silicon (100)-(2×1) with a single hydrogen on each dimer atom, etch step (*O)(*Si)(*SiH)SiF + HF(g) → (*O)(*SiH)SiF2 + *SiH (HF breaking the Si-Si back bond; O inserted in one of its back bonds), 1.18 nm² cell by ωB97M-V//r²SCAN+rVV10 (remark: not checked against measurements) => E_ads before reaction (negative = bound) -0.39 eV, reaction energy from the separated reactants to the product -1.58 eV
α-cristobalite SiO2(101) with 4.9 single Si-OH groups per nm², reaction O-Co(C5H5)* + H2O → O-Co(OH)* + CpH (co-reactant's ligand exchange; following O-H* + CoCp2 → O-Co(C5H5)* + CpH; the grafted Co is bonded to one O and one OH of the surface), 1.63 nm² cell by rev-vdW-DF2//r²SCAN+rVV10 (remark: not checked against measurements; its electronic state is in doubt; the reference surface isn't in its lowest form; the reference surface relaxed to a lower form) => E_ads before reaction (negative = bound) -1.30 eV